Calculated properties

Calculations on a silver interstitial in ordered Ga0.75Al0.25P in P-43m, No. 215 (an ordered alloy, with the pure elements as reservoirs) with r²SCAN with HSE06 band edges (remark: a lower state may be missing; not checked against measurements) yield a defect formation energy at mid-gap of 2.54 eV and a favored charge state for the Fermi level at the gap center of 1 e. With rev-vdW-DF2 with HSE06 band edges, we obtain for barium on the tin site in ordered inverse spinel SnZn2O4 in P4122, No. 91 (with the pure elements as reservoirs) (remark: not converged with the cell's size; not checked against measurements) a defect formation energy at mid-gap of 3.26 eV and a favored charge state for the Fermi level at the gap center of -1 e. With rev-vdW-DF2 with HSE06 band edges, we obtain for bismuth on the sulfur site in 1T-HfS2 (with the pure elements as reservoirs) (remark: not checked against measurements) a defect formation energy at mid-gap of 3.28 eV and a favored charge state for the Fermi level at the gap center of 3 e. With r²SCAN with HSE06 band edges, we obtain for H on P's site in GaAl3P4 in P-43m (an ordered alloy, with the pure elements as reservoirs) (remark: not checked against measurements) a defect formation energy at mid-gap of 3.75 eV and a favored charge state for the Fermi level at the gap center of 0.00 e. Calculations on iridium on the indium site in ordered In0.25Al0.75P in P-43m, No. 215 (an ordered alloy, with the pure elements as reservoirs) with HSE06 (remark: a hybrid suits this metal reservoir poorly; not checked against measurements) yield a defect formation energy at mid-gap of 1.89 eV, a favored charge state for the Fermi level at the gap center of 0.00 e, a charge-state +2 formation energy (EF at the VB maximum) of 0.62 eV, a charge-state +1 formation energy (EF at the VB maximum) of 0.94 eV, a charge-state 0 formation energy (EF at the VB maximum) of 1.89 eV and a charge-state -1 formation energy (EF at the VB maximum) of 3.28 eV. With rev-vdW-DF2 with HSE06 band edges, we obtain for beryllium on the zinc site in ordered Mg0.5Zn0.5Se in P-4m2, No. 115 (an ordered alloy, with the pure elements as reservoirs) (remark: not checked against measurements) a defect formation energy at mid-gap of -0.14 eV and a favored charge state for the Fermi level at the gap center of 0.00 e. Calculations on a hydrogen interstitial in ordered AlSb0.5As0.5 in P-4m2, No. 115 (an ordered alloy, with the pure elements as reservoirs) with r²SCAN+rVV10 with HSE06 band edges (remark: a lower state may be missing; not checked against measurements) yield a defect formation energy at mid-gap of 1.10 eV and a favored charge state for the Fermi level at the gap center of -1 e. Calculations on silver on the magnesium site in ordered Mg0.5Zn0.5O in Pmc21, No. 26 (an ordered alloy, with the pure elements as reservoirs) with r²SCAN with HSE06 band edges (remark: not checked against measurements) yield a defect formation energy at mid-gap of 6.74 eV and a favored charge state for the Fermi level at the gap center of 0.00 e. With r²SCAN+rVV10 with HSE06 band edges, we obtain for a boron interstitial in Bi3SbTe6 in R-3m, No. 166 (an ordered alloy, with the pure elements as reservoirs) (remark: a lower state may be missing; not checked against measurements) a defect formation energy at mid-gap of 2.14 eV and a favored charge state for the Fermi level at the gap center of 1 e. Calculations on Rh on Al's site in AlSb in F-43m (with the pure elements as reservoirs) with rev-vdW-DF2 with HSE06 band edges (remark: not checked against measurements) yield a defect formation energy at mid-gap of 1.85 eV and a favored charge state for the Fermi level at the gap center of 0.00 e. Calculations on iridium on the indium site in ordered In0.25Al0.75As in P-43m, No. 215 (an ordered alloy, in the growth that favours it most, with chemical potentials relative to the elements of -1.11 eV for Ir and -0.49 eV for In) with r²SCAN with HSE06 band edges (remark: not checked against measurements) yield a defect formation energy at mid-gap of 3.22 eV. With rev-vdW-DF2 with HSE06 band edges, we obtain for a nickel interstitial in alpha-As2Te3 in C2/m, No. 12 (with the pure elements as reservoirs) (remark: a lower state may be missing; not checked against measurements) a defect formation energy at mid-gap of 0.13 eV and a favored charge state for the Fermi level at the gap center of 0.00 e. Calculations on copper on the bismuth site in alpha-Bi2Se3 (with the pure elements as reservoirs) with rev-vdW-DF2 with HSE06 band edges (remark: not checked against measurements) yield a defect formation energy at mid-gap of 1.51 eV and a favored charge state for the Fermi level at the gap center of -2 e. Calculations on fluorine on the selenium site in ordered Mg0.25Zn0.75Se in P-43m, No. 215 (an ordered alloy, with the pure elements as reservoirs) with HSE06 (remark: not checked against measurements) yield a defect formation energy at mid-gap of -1.85 eV, a favored charge state for the Fermi level at the gap center of 1 e, a charge-state +1 formation energy (EF at the VB maximum) of -3.17 eV and a charge-state -1 formation energy (EF at the VB maximum) of 1.44 eV. Calculations on a platinum interstitial in ordered Ga0.125Al0.875N in Cm, No. 8 (an ordered alloy, with the pure elements as reservoirs) with rev-vdW-DF2 with HSE06 band edges (remark: a lower state may be missing; not converged with the cell's size; not checked against measurements) yield a defect formation energy at mid-gap of 7.76 eV and a favored charge state for the Fermi level at the gap center of 0.00 e. With rev-vdW-DF2 with HSE06 band edges, we obtain for nickel on the magnesium site in ordered Mg0.75Cd0.25Te in P-43m, No. 215 (an ordered alloy, with the pure elements as reservoirs) (remark: not checked against measurements) a defect formation energy at mid-gap of 2.71 eV and a favored charge state for the Fermi level at the gap center of 0.00 e.